First-principles data

monoclinic ordered PbS$_{0.75}$Se$_{0.25}$ (P2$_{1}$/m, no. 11) | DFT (PBEsol) (remark: doubtful) | directional harmonic mean hole mass ⟨1/m$_{h}$*⟩⁻¹ 0.118 mₑ
CdI2-type silicon disulfide, free-standing 2D crystal, 3L | rMS-RPBEl | directional harmonic mean hole mass ⟨1/m$_{h}$*⟩⁻¹ 0.343 mₑ
rhombohedral HfTeHI (R3m, no. 160), free-standing 2D crystal, 2L | r2SCAN+D3(BJ) | directional harmonic mean hole mass ⟨1/m$_{h}$*⟩⁻¹ 0.670 mₑ
MoWO6 (P1) | N12 (remark: doubtful) | directional harmonic mean hole mass ⟨1/m$_{h}$*⟩⁻¹ 1.842 mₑ | isotropic shear modulus μ (Hill approximation) 40.39 GPa | E$_{VRH}$ 110.2 GPa | frequency of the highest optical mode at Γ in the computed cell 1045 1/cm | ΔH$_{mix}$ relative to MoO$_{3}$ (Cc) and WO$_{3}$ (Cc) 7.892 meV per atom | Hill-averaged Poisson ratio 0.365
orthorhombic strontium tin phosphide (Sr$_{2}$SnP$_{2}$) (Cmc2$_{1}$, no. 36) | DFT (PBEsol) | directional harmonic mean hole mass ⟨1/m$_{h}$*⟩⁻¹ 0.293 mₑ
monoclinic CuAg$_{3}$Ga$_{2}$Al$_{2}$Te$_{8}$ (C2, no. 5) | DFT (r2SCAN) | directional harmonic mean hole mass ⟨1/m$_{h}$*⟩⁻¹ 0.195 mₑ | ΔH$_{mix}$ relative to Cu$_{2}$GaAlTe$_{4}$ (I$\bar{4}$2m) and Ag$_{2}$GaAlTe$_{4}$ (I$\bar{4}$2m) 5.244 meV per atom
tetragonal ordered Mg$_{0.5}$Cd$_{0.5}$Te (I$\bar{4}$2d, no. 122) | SCAN+rVV10 | directional harmonic mean hole mass ⟨1/m$_{h}$*⟩⁻¹ 0.327 mₑ
monoclinic YAgSnPbS$_{4}$ (P2/m, no. 10) | DFT (r2SCAN) (remark: doubtful) | directional harmonic mean hole mass ⟨1/m$_{h}$*⟩⁻¹ 0.300 mₑ
trigonal Mg$_{2}$Al$_{2}$S$_{3}$Te$_{2}$ (P$\bar{3}$m1, no. 164) | r2SCAN+rVV10 | directional harmonic mean hole mass ⟨1/m$_{h}$*⟩⁻¹ 0.368 mₑ
orthorhombic Cs$_{2}$AgAuCl$_{4}$F$_{2}$ (Fmmm, no. 69) | OFR2 | directional harmonic mean hole mass ⟨1/m$_{h}$*⟩⁻¹ 0.754 mₑ
rhombohedral Pb$_{4}$SnSeTe$_{4}$ (R$\bar{3}$m, no. 166) | DFT (r2SCAN) | directional harmonic mean hole mass ⟨1/m$_{h}$*⟩⁻¹ 0.136 mₑ
MoWO4F4 (C2/m) | r2SCAN+rVV10 (remark: doubtful) | directional harmonic mean hole mass ⟨1/m$_{h}$*⟩⁻¹ 1.722 mₑ
CaYO2Cl (C2/m) | r2SCAN+D3(BJ)-ATM (remark: doubtful) | directional harmonic mean hole mass ⟨1/m$_{h}$*⟩⁻¹ 1.795 mₑ
AuPS2 (Pm) | DFT (LDA) | directional harmonic mean hole mass ⟨1/m$_{h}$*⟩⁻¹ 0.754 mₑ
rhombohedral Cd$_{3}$HgS$_{2}$Se$_{2}$ (R3m, no. 160) | r2SCAN+D4 | directional harmonic mean hole mass ⟨1/m$_{h}$*⟩⁻¹ 0.204 mₑ
monoclinic barium zirconium tungsten nitride (BaZrWN$_{4}$) (P2$_{1}$/m, no. 11) | DFT (r2SCAN) (remark: doubtful) | directional harmonic mean hole mass ⟨1/m$_{h}$*⟩⁻¹ 1.545 mₑ
monoclinic barium calcium palladium oxide (BaCa$_{3}$Pd$_{2}$O$_{6}$) (C2, no. 5) | DFT (PBEsol) | directional harmonic mean hole mass ⟨1/m$_{h}$*⟩⁻¹ 1.876 mₑ
hexagonal molybdenum ditelluride (P$\bar{6}$m2, no. 187), free-standing 2D crystal, 4L | revTPSS | directional harmonic mean hole mass ⟨1/m$_{h}$*⟩⁻¹ 0.651 mₑ
trigonal RbLiGeF$_{6}$ (P312, no. 149) | r2SCAN+D3(BJ) (remark: doubtful) | directional harmonic mean hole mass ⟨1/m$_{h}$*⟩⁻¹ 7.726 mₑ
tetragonal Y$_{4}$Cu$_{4}$O$_{4}$Se$_{3}$S (I4mm, no. 107) | DFT (PBEsol) | directional harmonic mean hole mass ⟨1/m$_{h}$*⟩⁻¹ 0.575 mₑ | isotropic shear modulus μ (Hill approximation) 41.92 GPa | E$_{VRH}$ 109.5 GPa | frequency of the highest optical mode at Γ in the computed cell 595.1 1/cm | ΔH$_{mix}$ relative to YCuOSe (P4/nmm) and YCuOS (P4/nmm) 1.320 meV per atom | Hill-averaged Poisson ratio 0.306
KPb2C2O6F (P63/mmc), sheet, 2 layers | DFT (LDA) | directional harmonic mean hole mass ⟨1/m$_{h}$*⟩⁻¹ 1.843 mₑ
monoclinic In$_{2}$AlGa$_{5}$Te$_{4}$S$_{4}$ (Cm, no. 8) | r2SCAN+D3(BJ) (remark: doubtful: the gap is so narrow that the bands may be inverted) | directional harmonic mean hole mass ⟨1/m$_{h}$*⟩⁻¹ 0.283 mₑ
orthorhombic NaLi$_{2}$Lu$_{3}$Rh$_{3}$Sb$_{3}$ (Imm2, no. 44) | SCAN | directional harmonic mean hole mass ⟨1/m$_{h}$*⟩⁻¹ 0.218 mₑ
monoclinic thallium zirconium bromide (Tl$_{2}$ZrBr$_{6}$) (C2/m, no. 12) | LAK | directional harmonic mean hole mass ⟨1/m$_{h}$*⟩⁻¹ 1.605 mₑ
monoclinic Ba$_{2}$SrCaSeS$_{3}$ (Pm, no. 6) | DFT (PBEsol) | directional harmonic mean hole mass ⟨1/m$_{h}$*⟩⁻¹ 0.528 mₑ | isotropic shear modulus μ (Hill approximation) 28.88 GPa | E$_{VRH}$ 72.38 GPa | frequency of the highest optical mode at Γ in the computed cell 236.2 1/cm | ΔH$_{mix}$ relative to Ba$_{2}$SrCaSe$_{4}$ (P2/m) and Ba$_{2}$SrCaS$_{4}$ (P2/m) 3.258 meV per atom | Hill-averaged Poisson ratio 0.253
orthorhombic Pb$_{6}$Te$_{3}$SeS$_{2}$ (Pmmm, no. 47) | GAM | directional harmonic mean hole mass ⟨1/m$_{h}$*⟩⁻¹ 0.163 mₑ
monoclinic HfZrSnS$_{2}$Se$_{4}$ (Cm, no. 8) | rev-vdW-DF2 (remark: doubtful: the gap is so narrow that the bands may be inverted) | directional harmonic mean hole mass ⟨1/m$_{h}$*⟩⁻¹ 0.265 mₑ
triclinic NbSe$_{2}$IBr (P$\bar{1}$, no. 2) | r2SCAN+rVV10 (remark: doubtful) | directional harmonic mean hole mass ⟨1/m$_{h}$*⟩⁻¹ 1.461 mₑ
orthorhombic ordered Mg$_{0.5}$Hg$_{0.5}$Te (Pmn2$_{1}$, no. 31) | DFT (PBEsol) | directional harmonic mean hole mass ⟨1/m$_{h}$*⟩⁻¹ 0.401 mₑ | isotropic shear modulus μ (Hill approximation) 12.64 GPa | E$_{VRH}$ 34.21 GPa | Hill-averaged Poisson ratio 0.353 | polycrystalline longitudinal elastic wave velocity v$_{l}$ 3.079 km/s | transverse acoustic velocity v$_{T}$ in polycrystalline form 1.468 km/s
monoclinic iridium(III) iodide (C2/m, no. 12) | r2SCAN+rVV10 | directional harmonic mean hole mass ⟨1/m$_{h}$*⟩⁻¹ 1.349 mₑ
willemite (zinc silicate) | DFT (PBEsol) | directional harmonic mean hole mass ⟨1/m$_{h}$*⟩⁻¹ 2.951 mₑ
monoclinic scandium tantalate (P2/m, no. 10) | DFT (PBEsol) (remark: doubtful) | directional harmonic mean hole mass ⟨1/m$_{h}$*⟩⁻¹ 2.317 mₑ